First-principles data

Q: What does rev-vdW-DF2 give for Al(N(CH3)2)F adsorbed on Al-terminated NiAl(100)?
A: The shortest Al-Al bond length at the adsorbate/surface interface is 2.66 Å, the shortest interfacial N–Al bond, adsorbate N to surface Al is 1.99 Å, the r(Al–N) within the adsorbate is 1.99 Å, the r(C–N) within the adsorbate is 1.49 Å and the r(Al–F) within the adsorbate is 1.69 Å.

Task: estimate the rev-vdW-DF2 result for Al(N(CH3)2)2* on Al-terminated Ni2Al3(10-11).
Answer: shortest Al-Al bond length at the adsorbate/surface interface 2.45 Å, shortest interfacial Al–Ni bond, adsorbate Al to surface Ni 2.69 Å, shortest interfacial N–Al bond, adsorbate N to surface Al 2.09 Å, r(Al–N) within the adsorbate 1.94 Å and r(C–N) within the adsorbate 1.48 Å

Task: estimate the rev-vdW-DF2 result for Al(CH3)I2 adsorbed on Al-terminated D023-ZrAl3(110) (remark: some starts fell apart, so it may be short-lived).
Answer: shortest Al-Al bond length at the adsorbate/surface interface 2.80 Å, shortest interfacial Al–Zr bond, adsorbate Al to surface Zr 2.90 Å, shortest interfacial I–Al bond, adsorbate I to surface Al 2.76 Å, r(Al–C) within the adsorbate 2.01 Å, r(C–H) within the adsorbate 1.10 Å and maximum Al-I bond length within the adsorbate 2.86 Å

Q: What does rev-vdW-DF2 give for adsorbed Al(CH3)2 on Al3Sc(111) (mixed Al/Sc termination, N(CH3)2 precoverage 4.3 nm⁻²) (supercell area of 1.16 nm²)?
A: The shortest Al-Al bond length at the adsorbate/surface interface is 2.80 Å, the shortest interfacial Al–Sc bond, adsorbate Al to surface Sc is 3.01 Å, the shortest interfacial C–Sc bond, adsorbate C to surface Sc is 2.69 Å, the shortest interfacial H–Sc bond, adsorbate H to surface Sc is 2.25 Å, the maximum Al-C bond length within the adsorbate is 2.01 Å and the maximum C-H bond length within the adsorbate is 1.11 Å.

Q: What does rev-vdW-DF2 give for Al(CH3) adsorbed on Al-terminated Al3Ta(110) precovered with 17.2 Al per nm² (1.4 nm² cell)?
A: The shortest Al-Al bond length at the adsorbate/surface interface is 2.72 Å, the r(Al–C) within the adsorbate is 1.98 Å and the r(C–H) within the adsorbate is 1.10 Å.